H1 Li1 O1 (P4/nmm) by rev-vdW-DF2 => mass density 1.47 g/cc, energy above the convex hull of competing phases -64 meV per atom; vs observed: density 1.45 g/cm³ (298 K)
LaHgF5 (P-6m2) by r2SCAN meta-GGA => mass density 6.94 g/cc, energy above the convex hull of competing phases 137 meV per atom, atomisation energy per atom 4.39 eV atom⁻¹
Au1 Cu1 I2 (I-42d) by r²SCAN+D3 => mass density 7.20 g/cc, energy above the convex hull of competing phases 94 meV per atom
I1 Li1 O4 (P2/c) by r2SCAN meta-GGA => mass density 4.92 g/cc, energy above the convex hull of competing phases 99 meV per atom, atomisation energy per atom 3.11 eV atom⁻¹
O6 Sr3 W1 (R-3) by r2SCAN meta-GGA => mass density 6.04 g/cc, energy above the convex hull of competing phases 26 meV per atom, atomisation energy per atom 6.01 eV atom⁻¹
Al1 As1 Zr4 (I422) by r2SCAN meta-GGA => mass density 6.38 g/cc, energy above the convex hull of competing phases -17 meV per atom, atomisation energy per atom 5.63 eV atom⁻¹, total DOS at the Fermi energy 0.43 per eV per atom
YPt2Si2 (P4/nmm) by r2SCAN meta-GGA => mass density 10.36 g/cc, energy above the convex hull of competing phases -70 meV per atom, atomisation energy per atom 6.13 eV atom⁻¹, total DOS at the Fermi energy 0.44 per eV per atom
Os1 Te1 Th1 (F-43m) by r2SCAN meta-GGA => mass density 12.02 g/cc, atomisation energy per atom 5.88 eV atom⁻¹, total DOS at the Fermi energy 0.114 per eV per atom
Fe2VAl (Fm-3m) by r2SCAN meta-GGA => mass density 6.96 g/cc, atomisation energy per atom 4.66 eV atom⁻¹
B4 Ce1 Os4 (P42/n) by DFT (PBE) => mass density 13.60 g/cc, energy above the convex hull of competing phases -43 meV per atom, atomisation energy per atom 7.41 eV atom⁻¹, total DOS at the Fermi energy 0.08 per eV per atom
TlLu2F7 (Cmmm) by r2SCAN meta-GGA => mass density 6.98 g/cc, energy above the convex hull of competing phases 21 meV per atom, atomisation energy per atom 5.59 eV atom⁻¹
Ba3 F5 Mn1 Sb1 (P4/nmm) by r²SCAN+U => mass density 5.17 g/cc, energy above the convex hull of competing phases -61 meV per atom
B1 Co1 (Pnma) by DFT (PBE) => mass density 7.48 g/cc, atomisation energy per atom 6.03 eV atom⁻¹, total DOS at the Fermi energy 0.14 per eV per atom; vs observed: density 7.25 g/cm³ (291 K)
Cr1 Mn1 Se2 (C2/m) by r2SCAN meta-GGA => mass density 5.55 g/cc, energy above the convex hull of competing phases 56 meV per atom, atomisation energy per atom 3.73 eV atom⁻¹
Ca1 Cl2 F2 Sr1 (P4mm) by r²SCAN+rVV10 => mass density 3.61 g/cc, energy above the convex hull of competing phases 12 meV per atom, atomisation energy per atom 5.05 eV atom⁻¹
Ca2 I6 Th1 (P2/m) by r²SCAN+rVV10 => mass density 5.00 g/cc, atomisation energy per atom 3.70 eV atom⁻¹, total DOS at the Fermi energy 0.289 per eV per atom